Calculated properties

PET-OMat-S (machine-learned potential) predicts that the (100) surface of CaPdAuAg (space group I-4m2) (4.2 Å film) has an E_surf of 0.75 J m⁻².
PBEsol+D3 gives a (11-20) slab of Cu2MgSe2 (space group R-3m, rhombohedral) (11.7 Å film) an E_surf of 0.97 J m⁻².
PBEsol predicts that a (11-20) slab of AlAuC2V4 (space group P-6m2, hexagonal) (7.2 Å film) has an E_surf of 3.04 J m⁻².
r2SCAN predicts that a (010) slab of Al4GaP2Sb3 (space group Cm, monoclinic) (4.2 Å film) has an E_surf of 0.56 J m⁻².
r2SCAN predicts that a (010) slab of N2ScY (space group C2/m, monoclinic) (9.9 Å film) has an E_surf of 2.36 J m⁻².
WC gives a (110) slab of Bi2InY (space group P4/mmm, tetragonal) (11.8 Å film) (remark: doubtful: it includes the strain energy of another functional's geometry) an E_surf of 0.52 J m⁻².
r2SCAN predicts that the (100) surface of Al2BP2As (space group I-4m2) (3.6 Å film) has an E_surf of 0.65 J m⁻².
HSE06 predicts that the (11-20) surface of ScS (space group P63/mmc) (9.0 Å film) (remark: doubtful: it includes the strain energy of another functional's geometry) has an E_surf of 1.13 J m⁻².
PBEsol predicts that a (010) slab of GeRhSc2Si (space group C2/m, monoclinic) (8.0 Å film) has an E_surf of 2.07 J m⁻².
HSE06 gives the (100) surface of Ni3Si (space group I4/mmm) (8.7 Å film) (remark: doubtful: it includes the strain energy of another functional's geometry) an E_surf of 2.19 J m⁻².
PBEsol gives a (11-20) slab of Be2MgP2 (space group P-3m1, trigonal) (10.9 Å film) an E_surf of 1.00 J m⁻².
MS-B86bl gives the (010) surface of MgCdTe2 (space group C2/m) (4.2 Å film) (remark: doubtful: it includes the strain energy of another functional's geometry) an E_surf of 0.18 J m⁻².